DFT-HSE06 gives the neutral oxygen self-interstitial (O_i) in SrBi2HfO6 in R3 (30-atom cell, from the pure elements) a formation enthalpy of 0.71 eV.

r2SCAN+rVV10 predicts that Ti2NbRu3 in P4/mmm has a formation enthalpy of -0.64 eV/atom.

DFT-HSE06 gives a neutral antimony antisite on the phosphorus site (Sb_P) in GaAl2PSb2 in Cm (30-atom cell, from the pure elements) (remark: doubtful: it includes the strain energy of another functional's geometry) a formation enthalpy of 0.66 eV.

WC gives the (110) surface of orthorhombic PtSi in Pnma (4.5 Å film) a WF of 4.97 eV. In experiments on PtSi (Pnma), the work function is 5.4 eV (300 K).

DFT-PBEsol predicts that a neutral Ag vacancy (site 2 of 3) in Ag5Al in P4/mmm (24-atom cell, Ag-rich) has a formation enthalpy of 0.93 eV.

DFT-r2SCAN gives a neutral vacant zinc site (Va_Zn) in PtZn3 in Pm-3m (32-atom cell, Zn-rich) a formation enthalpy of 0.78 eV.

LAK predicts that a palladium substitutional on silicon (Pd_Si) (next to 4 Hf and 4 Si) in HfSi2 in C2/c (1 in 20) has a density of states N(E) averaged over approximately E_F ± 0.4 eV of 0.230 states/eV per atom.

PET-OMat-S (machine-learned potential) gives an iron substitutional on aluminum (Fe_Al) (next to 9 Al and 3 Mo) in MoAl5 in C2/c (1 in 30) an energy of substitution of 0.51 eV.

DFT-HSE06 predicts that the (110) surface of Cd4S3Se in Pmn21 (10.9 Å film) has a calculated smallest direct gap of 2.510 eV.

DFT-HSE06 predicts that the (110) surface of Sc2TiZn3 in P4/mmm (13.7 Å film) (remark: doubtful: it includes the strain energy of another functional's geometry) has a surface energy γ of 1.60 J m⁻².

r2SCAN+D3(BJ) predicts that the TiCu3 (100) surface in Pmmn (4.3 Å film) has a surface energy γ of 2.23 J m⁻².

DFT-PBEsol predicts that a neutral Hg vacancy (site 3 of 3) in Cd3Hg3S4Te2 in P3m1 (48-atom cell, from the pure elements) (remark: doubtful: it includes the strain energy of another functional's geometry) has a formation enthalpy of 1.10 eV.

PBEsol+D3 gives a lithium substitutional on cadmium (Li_Cd) in ordered Mg0.4Cd0.2Zn0.4O in I-4m2 (1 in 5) (remark: doubtful) a net spin magnetic moment per cell of 0.489 μB and a largest single-site spin moment (m_max) of 0.062 μB.

DFT-PBEsol predicts that the (100) surface of Rb2CaCl2I2 in I4/mmm (8.0 Å film) has an IP of 5.30 eV.

DFT-r2SCAN gives the Zr2Si (100) surface in I4/mmm (7.7 Å film) an average nearest-neighbor distance of 2.759 angstrom, a separation of the film's two opposite outermost atomic planes of 6.455 angstrom and a shortest interatomic contact of 2.682 angstrom.

DFT-r2SCAN predicts that the Ca3AuSn3Ge2 (10-10) surface in P-62m (6.5 Å film) (remark: doubtful) has a WF of 3.16 eV.